First-principles data

## NbTi4Zr3N8 [#6]
MACE-MPA-0 (machine-learned potential) results
isotropic shear modulus μ (Hill approximation): 120.2 GPa
Young's modulus (Voigt–Reuss–Hill average): 310.9 GPa
Hill-averaged Poisson ratio: 0.293

## ordered W0.5Mo0.5O3 [#38]
rev-vdW-DF2 results
formation energy from the elements: -2.14 eV atom⁻¹

## ordered GeAs0.5P0.5 [#8], freestanding sheet, 1 monolayer
PBE+D3(BJ) results
average nearest-neighbor distance ⟨d_NN⟩: 2.401 Å
thickness between the outermost atoms: 5.040 Å
cell parameter a: 3.702 Å
length of lattice vector b: 21.54 Å

## ordered Mg0.5Cd0.25Zn0.25O(010) surface [#8], d_slab = 8.4 Å
WC results
calculated E_g^dir: 1.634 eV